DFT results

* F$_6$Rb$_2$Zr [P$\bar{3}$m1]: PBE+D3 ω$_{max}$(Γ) with LO-TO splitting 562 1/cm
* zinc-blende GaN: r2SCAN ω$_{max}$(Γ) with LO-TO splitting 737 1/cm, zone-centre longitudinal optic mode frequency 737 1/cm [experiment: zone-centre LO phonon 742 cm⁻¹ (zincblende)]
* ClO$_3$Rb [R3m]: r²SCANh ω$_{max}$(Γ) with LO-TO splitting 1053 1/cm
* As$_2$Fe$_2$Sr [I4/mmm]: r²SCAN, harmonic (remark: the same as without the splitting, since it is a metal in r²SCAN) ω$_{max}$(Γ) with LO-TO splitting 270 1/cm
* ceria (CeO2) [Fm-3m]: PBE ω$_{max}$(Γ) with LO-TO splitting 509 1/cm, zone-centre longitudinal optic mode frequency 509 1/cm [experiment: zone-centre LO phonon 585 cm⁻¹ (fluorite)]
* B1 IRb: B3LYP ω$_{max}$(Γ) with LO-TO splitting 93.0 1/cm, zone-centre longitudinal optic mode frequency 92.9 1/cm [experiment: zone-centre LO phonon 100 cm⁻¹ (NaCl structure, 300 K, inelastic neutron scattering)]
* sulvanite Cu3VS4 [P-43m]: r²SCAN+D3 ω$_{max}$(Γ) with LO-TO splitting 461 1/cm
* spinel LiO$_4$Ti$_2$: SCAN (remark: the same as without the splitting, since it is a metal in SCAN) ω$_{max}$(Γ) with LO-TO splitting 650 1/cm
* CsCl-type BrCs [Pm$\bar{3}$m]: HSEsol ω$_{max}$(Γ) with LO-TO splitting 111 1/cm, zone-centre longitudinal optic mode frequency 111 1/cm [experiment: zone-centre LO phonon 112 cm⁻¹ (infrared reflectivity oscillator fit)]
* rutile F$_2$Mg: r2SCAN ω$_{max}$(Γ) with LO-TO splitting 628 1/cm
* cubic CNb: vdW-DF2 (remark: the same as without the splitting, since it is a metal in vdW-DF2) ω$_{max}$(Γ) with LO-TO splitting 458 1/cm
* wurtzite CdSe [P63mc]: PBEsol, harmonic, on the crystal relaxed again in that ω$_{max}$(Γ) with LO-TO splitting 199 1/cm [experiment: zone-centre LO phonon 26.1 meV (bulk)]